First-principles data

Compound & Symmetry & System & Theory & Volume per atom [Å³ per atom] \\
\hline
Ta3Al5 & Pmmm & (001) biaxial strain, ε = +1% & PET-OMat-S (machine-learned potential) & 16.6 \\